DFT results

formula	symmetry	theory	remark	result
cubic Pt2ZrIn	Fm-3m	r²SCAN	metallic, and in good metals electrons carry most of the heat	B/G ratio 7.55; longitudinal sound velocity 3.87 km/s; transverse speed of sound 1.30 km/s; average sound speed v_avg 1.48 km/s; Debye temperature T_D 168 K; κ_ph,min 0.52 W/mK
monoclinic Ba2S3	Cm	r²SCAN+rVV10	-	hole effective mass at 2° from the normal to the bc plane 1.0 m_0; effective mass of holes at 2° to the c-axis 1.6 m_0; b-axis hole effective mass 1.7 m_0
monoclinic La6Cu2Sn7	C2/m	r²SCAN	-	formation energy per atom -0.79 eV per atom
LaNiRhB2C	I-4m2	r²SCAN	-	electronic density of states at the Fermi level N(E_F) 0.17 per eV per atom